As measured, InSe (rhombohedral, R3m) has a density of 5.59 g/cm³. According to r2SCAN+rVV10, InSe (space group #12) has a density of 4.94 g/cm^3, an E_compound − E_competing phases of 43 meV atom⁻¹ and a cohesive energy Ec of 3.29 eV per atom.

According to r2SCAN meta-GGA, Ca3Hf2Ge (space group Pm) has a density of 5.05 g/cm^3, an E_compound − E_competing phases of 68 meV atom⁻¹, a cohesive energy Ec of 4.10 eV per atom and a density of states at the Fermi energy of 0.44 per eV per atom.

According to r2SCAN+D4, Li₂HgCdBi₂ (space group #11) has a density of 7.75 g/cm^3, an E_compound − E_competing phases of 41 meV atom⁻¹ and a density of states at the Fermi energy of 0.04 per eV per atom.

At the r2SCAN+rVV10 level, FeSi₃P₅ (space group #1) shows a density of 3.47 g/cm^3, an E_compound − E_competing phases of 54 meV atom⁻¹, a cohesive energy Ec of 4.35 eV per atom and a density of states at the Fermi energy of 0.03 per eV per atom.

At the r2SCAN meta-GGA level, Ga₂SiO₃ (space group #1) shows a density of 4.11 g/cm^3, an E_compound − E_competing phases of 65 meV atom⁻¹, a cohesive energy Ec of 5.18 eV per atom and a density of states at the Fermi energy of 0.06 per eV per atom.

At the r2SCAN meta-GGA level, LiSi₂N₃ (space group #44) shows a density of 3.03 g/cm^3, an E_compound − E_competing phases of 61 meV atom⁻¹ and a cohesive energy Ec of 5.47 eV per atom.

According to r2SCAN meta-GGA, Mg₃IrO₅ (space group #31) has a density of 6.48 g/cm^3, an E_compound − E_competing phases of 48 meV atom⁻¹, a cohesive energy Ec of 5.19 eV per atom and a density of states at the Fermi energy of 0.14 per eV per atom.

According to r2SCAN meta-GGA, MoRh₇ (space group #187) has a density of 12.19 g/cm^3, an E_compound − E_competing phases of 63 meV atom⁻¹, a cohesive energy Ec of 5.55 eV per atom and a density of states at the Fermi energy of 1.18 per eV per atom.

At the r2SCAN meta-GGA level, YNbO3 (space group Pbcm) shows a density of 6.04 g/cm^3, an E_compound − E_competing phases of -36 meV atom⁻¹ and a cohesive energy Ec of 7.13 eV per atom.

Measurements on NbS3 (distorted ZrSe3 type, P-1) find a density of 4.143 g/cm³. According to r2SCAN+rVV10, high-pressure monoclinic NbS₃ has a density of 4.16 g/cm^3, a cohesive energy Ec of 4.97 eV per atom and a density of states at the Fermi energy of 0.114 per eV per atom.

At the r2SCAN+rVV10 level, RhC₂O₅ (space group #55) shows a density of 3.58 g/cm^3, an E_compound − E_competing phases of 140 meV atom⁻¹ and a cohesive energy Ec of 5.53 eV per atom.

At the r2SCAN meta-GGA level, La3Re3O11 (space group Pn-3) shows a density of 9.04 g/cm^3, an E_compound − E_competing phases of 43 meV atom⁻¹, a cohesive energy Ec of 6.50 eV per atom and a density of states at the Fermi energy of 0.09 per eV per atom.

According to r2SCAN+rVV10, FeScSe₃ (space group #2) has a density of 4.68 g/cm^3, an E_compound − E_competing phases of 35 meV atom⁻¹ and a cohesive energy Ec of 4.59 eV per atom.

At the r2SCAN meta-GGA level, Sr₂Ga₃Si₇ (space group #12) (NM calculation) shows a density of 3.55 g/cm^3, a cohesive energy Ec of 3.92 eV per atom and a density of states at the Fermi energy of 0.116 per eV per atom.

According to r2SCAN meta-GGA, Tc₄Os₃Al (space group #2) has a density of 14.59 g/cm^3, an E_compound − E_competing phases of 55 meV atom⁻¹, a cohesive energy Ec of 6.80 eV per atom and a density of states at the Fermi energy of 0.62 per eV per atom.

At the r2SCAN meta-GGA level, Ti₂MnIn (space group #225) shows a density of 6.35 g/cm^3, an E_compound − E_competing phases of 188 meV atom⁻¹, a cohesive energy Ec of 3.82 eV per atom and a density of states at the Fermi energy of 1.65 per eV per atom.

At the r2SCAN meta-GGA level, AlSi (space group I4/mmm) shows a density of 2.94 g/cm^3, an E_compound − E_competing phases of 308 meV atom⁻¹, a cohesive energy Ec of 3.82 eV per atom and a density of states at the Fermi energy of 0.38 per eV per atom.

At the r2SCAN meta-GGA level, Cs₂SrSnI₆ (space group #31) shows a density of 4.12 g/cm^3, an E_compound − E_competing phases of 24 meV atom⁻¹ and a cohesive energy Ec of 2.87 eV per atom.

At the r2SCAN meta-GGA level, Si₃B₄ (space group #2) shows a density of 2.38 g/cm^3, an E_compound − E_competing phases of 127 meV atom⁻¹, a cohesive energy Ec of 5.44 eV per atom and a density of states at the Fermi energy of 0.11 per eV per atom.

At the r2SCAN+rVV10 level, AlCrO3(PO4) (space group P21/c) (no spin) shows a density of 2.79 g/cm^3 and a cohesive energy Ec of 5.44 eV per atom.

According to r2SCAN meta-GGA, rhombohedral Ba₂BiSbO₆ has a density of 7.41 g/cm^3, an E_compound − E_competing phases of -42 meV atom⁻¹ and a cohesive energy Ec of 4.83 eV per atom.

At the r2SCAN meta-GGA level, ZrO (space group #193) (NM calculation) shows a density of 6.97 g/cm^3, a cohesive energy Ec of 7.05 eV per atom and a density of states at the Fermi energy of 0.286 per eV per atom.

At the r2SCAN meta-GGA level, BaZrNbSe₅ (space group #1) shows a density of 5.13 g/cm^3, an E_compound − E_competing phases of 50 meV atom⁻¹, a cohesive energy Ec of 4.90 eV per atom and a density of states at the Fermi energy of 0.15 per eV per atom.

At the r2SCAN meta-GGA level, La₂WO₅ (space group #47) shows a density of 7.36 g/cm^3, an E_compound − E_competing phases of 75 meV atom⁻¹ and a cohesive energy Ec of 6.91 eV per atom.